Simulation summary

Within r2SCAN+rVV10, Fm-3m NaBr(110) on I4/mmm Bi2O2Se(103) is found to have an ideal work of separation of 0.41 J/m², a shortest distance across the interface of 2.33 Å and an interface dipole barrier of 0.22 eV.
a film of Co (0001) on corundum-type In2O3 (11−20) was studied in r2SCAN+rVV10 (remark: this method failed a lab check: a work of adhesion's change between two substrates), where its ideal work of separation equals 2.06 J/m², its adhesion work (no more than twice the surface energy of the metal) equals 2.06 J/m² and its wetting angle equals 101 °.
a film of OsAs2 (010) on HfSe3 (001) was studied in r2SCAN+rVV10, where its ideal work of separation equals 0.34 J/m², its shortest distance across the interface equals 3.32 Å and its interface dipole barrier equals 0.29 eV.
a film of MoC (10-11) on RbNdSe2 (0001) was studied in r2SCAN+rVV10 (remark: this method failed a lab check: work of separation), where its ideal work of separation equals 0.29 J/m².
Within r2SCAN+rVV10, a film of WTe2 (001) on 1T'-MoTe2 (001) is found to have an ideal work of separation of 0.34 J/m², a shortest distance across the interface of 4.04 Å and a work function of WTe2 minus that of MoTe2 of -0.11 eV.
Within r2SCAN+rVV10, a film of AlAs (110) on CuInSe2 (110), fit 2 is found to have a work of separation W_sep of 0.64 J/m², a minimum film–substrate interatomic distance of 2.33 Å and an interface dipole potential step of -0.06 eV.
a film of Bi (0001) on TiO2-ended BaTiO3 (001) was studied in r2SCAN+rVV10 (remark: this method failed a lab check: a work of adhesion's change between two substrates), where its ideal work of separation equals 0.46 J/m², its adhesion work (no more than twice the surface energy of the metal) equals 0.46 J/m² and its wetting angle equals 61 °.
a film of NiSi2 (111) on Ga (001) was studied in r2SCAN+rVV10, where its ideal work of separation equals 1.52 J/m², its shortest distance across the interface equals 2.54 Å and its work function of NiSi2 minus that of Ga equals 0.47 eV.
Within r2SCAN+rVV10, a film of Th2N2Te (101) on InN (10-10) is found to have an ideal work of separation of 1.30 J/m², a shortest distance across the interface of 2.21 Å and an interface dipole barrier of -1.64 eV.
a film of ErMg (110) on ZrSe2 (0001) was studied in r2SCAN+rVV10 (remark: this method failed a lab check: work of separation), where its ideal work of separation equals 1.71 J/m².
Within r2SCAN+rVV10, a film of Pt (001) on AlN (11−20) (remark: this method failed its lab check) is found to have an ideal work of separation of 2.84 J/m², an adhesion work (no more than twice the surface energy of the metal) of 2.84 J/m² and a wetting angle of 82 °.
Within r2SCAN+rVV10, a film of Pd4S (110) on BeO (10-10) (remark: this method failed a lab check: work of separation) is found to have an ideal work of separation of 1.09 J/m².
a film of ZnSe (110) on CrN (100) was studied in r2SCAN+rVV10, where its ideal work of separation equals 0.69 J/m², its shortest distance across the interface equals 2.07 Å and its interface dipole barrier equals 1.01 eV.
a film of RuAl (110) on MoB (110) was studied in r2SCAN+rVV10, where its ideal work of separation equals 3.92 J/m², its adhesion work (no more than twice the surface energy of the metal) equals 3.92 J/m², its wetting angle equals 63 ° and its separation between the metal and substrate slabs equals 1.77 Å.
a film of Ga4GeO8 (001) on PbZrO3 (001) was studied in r2SCAN+rVV10, where its ideal work of separation equals 1.88 J/m², its shortest distance across the interface equals 1.94 Å and its interface dipole barrier equals 2.74 eV.
Within r2SCAN+rVV10, Ni(001) on OsO2(101) (rutile structure) is found to have an ideal work of separation of 2.92 J/m², an adhesion work (no more than twice the surface energy of the metal) of 2.92 J/m², a wetting angle of 90 ° and a separation between the metal and substrate slabs of 1.47 Å.
a film of Fe3Si (100) on ThOTe (001) was studied in r2SCAN+rVV10 (remark: this method failed a lab check: work of separation), where its ideal work of separation equals 1.66 J/m².
a film of PbSe (100) on PtS2 (0001) was studied in r2SCAN+rVV10, where its ideal work of separation equals 0.43 J/m², its shortest distance across the interface equals 3.33 Å and its interface dipole barrier equals -0.63 eV.
a film of AgAlS2 (110) on ZnSiAs2 (110), fit 2 was studied in r2SCAN+rVV10, where its work of separation W_sep equals 0.76 J/m², its minimum film–substrate interatomic distance equals 2.21 Å and its interface dipole potential step equals 0.20 eV.
a film of AgScO2 (0001) on InGaP2 (112) [zincblende (110)] was studied in r2SCAN+rVV10, where its ideal work of separation equals 1.49 J/m², its shortest distance across the interface equals 2.17 Å and its interface dipole barrier equals -1.46 eV.
Within r2SCAN+rVV10, Pb(001) on ZrSiO4(101) (zircon structure) (remark: this method failed a lab check: a work of adhesion's change between two substrates) is found to have an ideal work of separation of 0.67 J/m², an adhesion work (no more than twice the surface energy of the metal) of 0.67 J/m² and a wetting angle of 64 °.
Within r2SCAN+rVV10, I41/amd TiO2(112) on P-1 HfZrO4(001) [baddeleyite (001)] is found to have an ideal work of separation of 2.33 J/m², a shortest distance across the interface of 1.92 Å and an interface dipole barrier of 0.40 eV.
a film of Bi2Ir2O7 (100) on Cr2O3 (01-12) was studied in r2SCAN+rVV10 (remark: this method failed a lab check: work of separation), where its ideal work of separation equals 1.31 J/m².
Within r2SCAN+rVV10, a film of WSi2 (001) on Ba2Bi2O5 (011) (remark: this method failed a lab check: work of separation) is found to have an ideal work of separation of 1.84 J/m².